We ran r2SCAN+rVV10 on Cs4Te3SeS2 (Pm) and found that its mean atomic volume is 38 Å³/atom.
We ran AMSET without the carriers' screening of phonons (r2SCAN's bands fitted to HSE06's, with spin-orbit coupling) on La3BiO7 (Cmcm) and found that its polar optical phonon (POP) fraction of intrinsic hole scattering at 900 K is 99 %, its AMSET p-type PF_best/PF_worst at 900 K and the optimal doping for the best axis is 2.5, its p-type PF_max (AMSET, best axis, 900 K) is 1.6 μW/(cm K²), its σ (p = 10¹⁹ cm⁻³, 900 K, AMSET) is 0.00 S/cm and its μh (p = 10¹⁹ cm⁻³, 900 K, AMSET) is 0.0 cm2/V·s.
When Ba4Ca2NdAgHf8O24 (Pm) is calculated with DFT-r2SCAN (remark: 4f moments left out), the total magnetic moment per atom is 0.0 μB/atom.
We ran r2SCAN, from the optical spectrum on K2Na6PdGa (P4/nmm) and found that its plasma frequency of the conduction electrons is 3.99 eV.